Calculated properties

Calculations on TiVGe (space group I4/mmm) with PBEsol yield a V/N of 14.6 A^3/atom.
Calculations on HfVW₂ (space group F4̄3m) (using the NbVW₂ cell parameters) with HSEsol yield a calculated E_gap of 0.00 eV.
Calculations on MgAg₂GeSe₄ (space group I4̄2m) with HSE06 yield a V/N of 26.1 A^3/atom.
With r2SCAN+D3(BJ)-ATM, we obtain for CaAg₄P₂ (space group Cmmm) (biaxial ε∥ = +1.6%, (001) plane) a D(E) averaged from about 0.2 eV below to about 0.2 eV above EF of 0.246 states/eV per atom, an E(ε) − E(0) of 3.660 meV per atom and a mean biaxial stress (tension positive) of 1.976 GPa.
With r2SCAN+SOC, we obtain for W2AgRh (space group Pmm2) a D(E) averaged from about 0.2 eV below to about 0.2 eV above EF of 0.637 states/eV per atom and an average electron speed at the Fermi level of 4.189 10⁵ m/s.
With HSE06, we obtain for ZrNiAl-type HfRuP a calculated E_gap of 0.00 eV. Experimentally, it has a band gap of 0 eV (hexagonal Fe2P type, a metal, no gap).
Calculations on Cd5S2Te3 (space group Imm2) with HSE06 yield an a-axis length of 4.441 angstrom, a b of 22.35 angstrom, a lattice constant c of 6.246 angstrom, a density ρ of 5.404 g/cm³, an average nearest-neighbor distance of 2.664 angstrom and a mean bond length at the Cd site for 4-fold coordination of 2.728 angstrom.
Calculations on BaAgGa₃ (space group I4mm) (biaxial ε∥ = +1.6%, (001) plane) with PBEsol yield a D(E) averaged from about 0.2 eV below to about 0.2 eV above EF of 0.437 states/eV per atom and a mean biaxial stress (tension positive) of 1.126 GPa.